Simulation summary

Crystal  Symmetry  Theory  Remark  Formation energy per atom [eV/atom]
SnZnPb$_6$Se$_3$Te$_5$  No. 38  DFT-PBEsol  -  -0.37
ScNbO4  Pc  revPBE  doubtful: it includes the strain energy of another functional's geometry  -2.88
NbTaLiNaO$_6$  No. 146  DFT (LDA)  -  -2.92
SnRb$_2$Br$_4$Cl$_2$  No. 139  DFT-PBEsol  -  -1.42